DFT results

LDA run on Zr2Ag (space group I4/mmm) finished: N(E) within ~0.4 eV of EF = 0.792 states/eV per atom
r2SCAN run on Sc3Zn2Ga(1 1 0) slab (space group P4/mmm), thickness t = 7.0 Å finished: N(E) within ~0.2 eV of EF = 0.879 states/eV per atom
PBEsol run on BaCaCuO3 (space group C2/m) finished: lowest zone-center optical phonon frequency (negative if imaginary) = 82.65 cm⁻¹
r2SCAN run on Nb4NiInC2 (space group P-6m2) finished: enthalpy of formation = -0.5 eV per atom
r2SCAN run on CdZn5S5Se (space group Cm) finished: unit-cell edge length a = 6.738 Å, length of lattice vector b = 3.890 Å, lattice parameter c = 19.36 Å
HSE06 run on Zr2AlN(11-20) slab (space group R-3m), thickness t = 4.8 Å (remark: doubtful: it includes the strain energy of another functional's geometry) finished: E_surf = 1.9 J m⁻²
PBEsol run on KNa2LaI6 (space group R3) finished: enthalpy of formation = -1.6 eV per atom
HSE06 run on SrMnF6 (space group R-3m), (11-20) surface, 10.7 Å film finished: mean nearest-neighbour distance = 1.904 Å, vertical distance between the film's topmost and bottommost nuclei = 9.773 Å, minimum interatomic distance = 1.775 Å